[r2SCAN on r2SCAN+rVV10 geometries] unsupported 6-cation-layer ZrO2 (101) slab cleaved from the tetragonal P42/nmc phase, indexed on a 3.6 × 3.6 × 5.2 Å cell, with 2 H2O taken up on each face, doped with 2 Gd for Zr and 1 O vacancy per 45 Å² cell, dopants in the outermost cation layer (remark: the same calculation in r2SCAN+rVV10 missed its lab check): segregation energy E_seg relative to the centre of the film (negative if favourable) = -0.608 eV per Gd
[r2SCAN+rVV10] a free-standing (111) film of 6 cation layers cut from polar orthorhombic (Pca21) Hf0.5Zr0.5O2, polar axis c, Hf and Zr in alternate planes, with 1 × (OH⁻ added on the positive face and H⁺ added on the negative face), doped with 2 Gd for Hf and 1 O vacancy per 45 Å² cell, dopants in the outermost cation layer at the polarization's positive face (remark: this method missed its lab check; includes a lasting rearrangement of the host; the doped film is only metastable with the dopants in the middle): segregation energy E_seg relative to the centre of the film (negative if favourable) = -1.192 eV per Gd
[PBEsol on r2SCAN+rVV10 geometries] a free-standing (001) film of 6 cation layers cut from antipolar orthorhombic (Pbca) HfO2, indexed on a 10.0 × 5.2 × 5.0 Å cell, bare, doped with 2 Gd for Hf and 1 O vacancy per 52 Å² cell, dopants in the second cation layer (remark: the same calculation in r2SCAN+rVV10 missed its lab check; includes a move of the O vacancy to the surface; includes a rearrangement of a face with the dopants in the middle): segregation energy E_seg relative to the centre of the film (negative if favourable) = -0.325 eV per Gd